According to HSE06, WZrTa$_2$Ge$_2$ in I4mm, no. 107 has an average volume per atom of 17.4 Å3/atom.

At the HSE06+D3(BJ) level, SbNTe in P2$_1$/c, no. 14 (ε$_{biax}$ = +1% in the (001) plane) shows an average volume per atom of 32.9 Å3/atom.

According to optB88-vdW, zinc diphosphide in I4$_1$22, no. 98 has a calculated energy gap of 0.84 eV. In experiments on ZnP2 (β), the band gap is 1.6 eV (single crystal, direct, forbidden transition, E perpendicular to c, optical absorption).

According to r²SCAN, MgLa$_2$TiO$_6$ in R-3, no. 148 has a lowest ω$_{opt}$(Γ) (< 0 if imaginary) of -28.28 cm^-1.